Computed values

| crystal | space group | system | functional | remark | result |
|---|---|---|---|---|---|
| low-cristobalite SiO2(101) carrying 4.9 single silanol (≡Si–OH) sites per nm² | - | etch step (*O)3SiF + CHF3(g) → (*O)2SiF2 + *OCHF2 (CHF3 breaking the Si-O back bond), supercell cross-section 1.63 nm² | transition-state theory on HSE06-D3(BJ)//r²SCAN+rVV10 | r2SCAN+rVV10 missed its lab check on barriers | log₁₀[r(1 Torr, 25 °C)/s⁻¹] for reaction from the gas phase (r per free site) -45.9; log₁₀[r(1 Torr, 250 °C)/s⁻¹] for reaction from the gas phase (r per free site) -25.5; log₁₀[r(1 Torr, 600 °C)/s⁻¹] for reaction from the gas phase (r per free site) -14.4; decadic logarithm of the barrier-crossing rate constant in s⁻¹ from the adsorbed state at 25 °C -39.7; decadic logarithm of the barrier-crossing rate constant in s⁻¹ from the adsorbed state at 250 °C -17.5; decadic logarithm of the barrier-crossing rate constant in s⁻¹ from the adsorbed state at 600 °C -5.7 |
| third transition state in the aqueous cleavage of the Si-Cl bond of SiCl2(OH)-Cl by acid hydrolysis with H3O⁺ | - | 3 further explicit waters, etchant at 1 mol/L, associative path; at this point: Si-Cl breaks | ωB97M-V/SMD//B3LYP-D4 | - | WBI(Si–Cl_leaving) 0.34; IAO partial charge of the central Si 1.52 e; q_IAO(leaving Cl) -0.69 e |
| gaseous ZrCl2(NEtMe) | - | name: dichloro(ethylmethylamido)zirconium | ωB97M-V//ωB97X-D3(BJ) | - | cation energy change on optimisation from the neutral molecule's geometry (cation isomerises) -0.31 eV; ΔE_relax (anion, neutral geometry → anion geometry) -0.08 eV |
| amorphous In-Zn mixed oxide with a molar In-to-Zn ratio of 1:2 | - | In atom (neighbours O at 2.08, 2.09, 2.17, 2.23 and 2.28 Å; nearest metal Zn at 3.08 Å; 2.8 Å from the defect) at interstitial H (charge 0; as H on metal; nearest metals Zn at 1.7 Å, Zn at 1.8 Å, In at 2.8 Å, Zn at 2.9 Å and Zn at 3.3 Å) | r2SCAN meta-GGA | a learned potential made the glass; the structure isn't a minimum in HSE06; this method's Ga and In couplings were 30 to 70% too small in two measured radicals; the isotropic part lacks core polarization; this form is never the stable one in HSE06 | isotropic ¹¹⁵In HFCC -39.3 MHz; principal value of A(¹¹⁵In) with the smallest magnitude -38.6 MHz; ¹¹⁵In hyperfine interaction along the principal axis of second-strongest coupling -39.1 MHz; ¹¹⁵In HFCC (largest-magnitude principal component) -40.2 MHz |
| Ga2O3 in the amorphous state | - | H atom (neighbours Ga at 1.55 Å (which has 4 O); nearest O at 2.52 and 2.56 Å) at an O vacancy holding one H (charge 0; as H on metal; the missing O was bonded to 3 Ga; nearest metals Ga at 1.2 Å, Ga at 1.8 Å, Ga at 2.5 Å, Ga at 3.1 Å and Ga at 3.2 Å) | HSE06 on r²SCAN geometries | a learned potential made the glass; this form is never the stable one in HSE06 | atomic s spin population ρs in the PAW sphere 0.004 electrons |
| clean copper (111) surface | - | reaction Mo(NtBu)2(NMe2)2 → C12H29MoN4* + H* (by C-H scission; Mo(NtBu)2(NMe2)2 = bis(tert-butylimido)bis(dimethylamido)molybdenum), simulation cell cross-section 1.48 nm² | r²SCAN+rVV10 | this method missed its lab check on barriers | Ea from the adsorbed state 1.13 eV; apparent activation energy relative to the separated reactants -0.83 eV |
| Si(100) 2×1 with both atoms of every dimer bearing one H | - | etch step (*Si)2SiCl2 + HCl(g) → (*Si)SiCl3 + *SiH (HCl breaking the Si-Si back bond; once the site has reacted with 1 HCl), 1.18 nm^2 surface supercell | RPBE//r²SCAN+rVV10 | not checked against measurements; other bonds change too | reaction energy ΔEr from the isolated reactants to the product 1.25 eV |
| amorphous In-Ga mixed oxide with a molar In-to-Ga ratio of 2:1 | - | O atom (of a hydroxyl; neighbours In at 2.17 Å (which has 6 O), In at 2.19 Å (6 O), In at 2.24 Å (6 O); H at 1.013 Å; 1.01 Å from the defect) at interstitial H (charge +1; as a hydroxyl; nearest metals In at 2.4 Å, In at 2.6 Å, In at 2.7 Å, In at 2.7 Å and Ga at 2.9 Å) | r²SCAN ΔSCF | a learned potential made the glass; without the cell's charged background, about 0.2 eV higher per unit of positive charge | core-electron binding energy shift ΔCEBE of O 1s from the O mean in the defect-free film 1.31 eV |
| c-indium oxide | - | Ga atom occupying an In lattice site (GaIn), In site with S6 symmetry, charge state +2, free-carrier scattering neglected | r²SCAN + T-matrix and Boltzmann transport | this method missed its lab check on dopants that give free carriers; the defect's scattering is probably a little low; rough, as an atom is too loosely held to be harmonic | κ_lat(300 K) at a defect concentration of 1×10¹⁷ cm⁻³ 13.4 W/mK; lattice thermal conductivity κL (300 K, 1e18 defects/cm³) 13.3 W/mK; lattice thermal conductivity at room temperature for a defect concentration of 1 × 10¹⁹ cm⁻³ 12.6 W/mK; κph (T = 300 K, N_def = 1 × 10²⁰ cm⁻³) 9.13 W/mK |
| gaseous PO | - | name: phosphorus monoxide | ωB97M-V//ωB97X-D3(BJ) | - | spin degeneracy of the electronic ground state 2 |
| gas-phase reaction Mo(CH2CHCH2)Cp(CO)2 → Mo(CH2CHCH2)Cp(CO) + CO | - | - | ωB97M-V//PBE0-D3(BJ) | this method missed its lab check; a ground state's spin is unsure | molar enthalpy of reaction at 298 K 185.8 kJ/mol |
| wurtzite CoO(0001) with 5.7 bridging OH per nm² (a model of cobalt's native oxide) | - | reaction [C2H3O2]* + HfCl4 → Cl* + [C2H3O2]HfCl3* at a full inhibitor layer of acetic acid (bound by AcOH + OH* → C2H3O2* + H2O; 5.7 per nm²), 1.40 nm² cell, gas at 10 Pa | transition-state theory on rev-vdW-DF2//r²SCAN+rVV10 | not checked against measurements; a higher saddle may lie on the way; an unconfirmed saddle; this method nearly closes the oxide's gap; with estimated vibrations | activation energy of the reaction from the adsorbed state, from the local Arrhenius slope at 250 °C 0.40 eV; log10 k_fwd (k_fwd in s⁻¹, adsorbed reactant) at 250 °C 9.3; log10 of the forward rate per site in s⁻¹ at 250 °C, ignoring the reverse reaction -2.4 |
| dissociative attachment process e + IrO2I → I + IrO2⁻ in the gas phase | - | - | ωB97M-V//ωB97X-D3(BJ) | not checked against measurements | thermodynamic threshold (T = 0 K) -1.16 eV |
| HO2⁻-mediated Ge–Ge bond oxidation of the Ge model cluster GeH(GeH3)(OH)–GeH3 in water | - | 3 additional explicit water molecules, 1 M etchant, single-step oxidation | ωB97M-V/SMD//B3LYP-D4 | this method missed its lab check; the change with temperature is unreliable; ωB97M-V's barriers for Ge and SiGe are far above those from measured etch rates | Gibbs free energy barrier at 80 °C (largest rise from the reactants or any preceding minimum) 92.7 kJ/mol; base-10 logarithm of the per-bond Eyring rate in s⁻¹ at 80 °C and an etchant concentration of 1 mol L⁻¹ -0.8 |
| bare, unpassivated (110) NiAl | - | Cl atom (bonded to Ga, and to Al of the surface; one of 2 alike) of intact adsorbed GaCl3, surface coverage 1.08 nm⁻² | r²SCAN+rVV10 | at best metastable, as a reacted form is lower | chlorine–gallium bond length 2.39 Å; adsorbate–substrate bond distance d(Cl–Al) 2.36 Å; vertical offset Δz from the highest non-H atom of the pre-adsorption surface 2.5 Å |
| sinoite (disilicon dinitride oxide) | - | C atom occupying a N lattice site (CN), C1-symmetric defect with net charge -1 | RPBE at r²SCAN's lattice | - | average C–Si bond length over 3 bonds to the defect C 1.748 Å |
| aluminum | #225 | H_i-O_i defect pair, supercell size: 108 sites | PBEsol on rescaled r²SCAN geometries | not checked against measurements; takes r2SCAN's k-mesh correction, which is too large for this functional | E_bind for the most energetically favourable geometry found (positive if bound) 0.108 eV |
| a free-standing (100) film of 6 cation layers cut from polar orthorhombic (Pca21) ZrO2 | - | polar axis c, with 2 H2O taken up on each face per 26 Å² cell | LDA on r²SCAN+rVV10 geometries | the same calculation in r2SCAN+rVV10 missed its lab check | surface energy γ (mean of both faces, relative to the crystal and free H2O at 0 K) -0.5 J/m2; mean H2O uptake energy per molecule, relative to the adsorbate-free film (negative if downhill) -1.780 eV |
| Cu substituted at the Ru position in non-crystalline Ru46W28N26 | - | sample mean, one value per site | PBEsol on r²SCAN geometries | not checked against measurements; a learned potential made the glass; only 1 site gave a value; sites were chosen for an easy hop of the host's atom | energy barrier for hopping into an adjacent Ru vacancy 0.27 eV; Q − Q_self for the vacancy hop, with Ru as the self-diffusing atom (barrier difference less binding) -0.56 eV |
| the reaction MoH2Cp2(g) + 5 SiH2Cl2(g) → MoSi2(s) + 3 SiCl2(g) + 5 C2H2(g) + 4 H2(g) + 4 HCl(g) | - | - | CCSD(T) with measured sublimation enthalpies and rev-vdW-DF2's formation energy of the solid | - | reaction enthalpy at 298 K 14.86 eV |
| In-doped zinc-blende GaN (50% of cations replaced) | - | zero external stress, random alloy modelled by one Ga24In24N48 SQS | r²SCAN+rVV10 | not checked against measurements | a-axis length 4.733 Å |
| reaction of adsorbed TaCl5 with adsorbed H to form adsorbed TaCl4 and HCl on the N-terminated (10-11) surface of ε-TaN | - | - | harmonic transition-state theory on optB88-vdW//rev-vdW-DF2 | the same calculation in rev-vdW-DF2 missed its lab check on barriers; a much lower path may exist; probably too high; only an estimate, as no saddle converged; a reactant or product has no intact minimum | log10 k_fwd (s⁻¹ per site, unit coverages) at 200 °C -10.6; log10 k_fwd (s⁻¹ per site, unit coverages) at 300 °C -6.3; log10 k_fwd (s⁻¹ per site, unit coverages) at 400 °C -3.2 |
| InGaZnO4 in the amorphous state | - | O atom (bonded to 1 In and 2 Ga; to 1 In, 1 Ga and 1 Zn without the defect; 2.71 Å from the defect) at interstitial H (charge -1; as H on metal; nearest metals Zn at 1.7 Å, In at 1.9 Å, Zn at 2.6 Å, Zn at 3.4 Å and Ga at 3.4 Å) | r2SCAN meta-GGA | such values missed their lab check; a learned potential made the glass; usually not the lowest form at this charge | C_Q (e²qQ/h) of ¹⁷O 3.86 MHz; quadrupole asymmetry parameter η 0.52 |
| electron-impact fragmentation of Rh(SiH3)(CO)2 gas into the anion Rh(SiH3)(CO)⁻ and the cation CO⁺ | - | - | r²SCAN-D4//ωB97X-D3(BJ) | not checked against measurements | thermodynamic threshold (T = 0 K) 14.28 eV |